Simulation summary

Calculations on vanadium (V, which isn't a vacancy) on Si's site next to interstitial H in 4H-SiC [P63mc] (4H polytype, charge +2, on the Si site with 4 C at 1.88 to 1.89 Å) with r²SCAN (remark: such values missed their lab check) yield an initial-state C 1s BE shift vs. the perfect crystal (avg. of 3 atoms, 2.0 Å from defect center) of 1.33 eV, a C 1s XPS binding energy shift from the pristine host (initial-state approximation, one atom 2.1 Å away from the defect center) of 0.88 eV, a C 1s XPS binding energy shift from the pristine host (initial-state approximation, one atom 3.0 Å away from the defect center) of 2.40 eV and an initial-state C 1s BE shift vs. the perfect crystal (avg. of 3 atoms, 3.6 Å from defect center) of 0.65 eV.